DFT results

Within PBEsol on r2SCAN geometries, the I2 stacking fault on (0001) in Os in P63/mmc (remark: not checked against measurements) is found to have a planar fault energy of 778 mJ/m².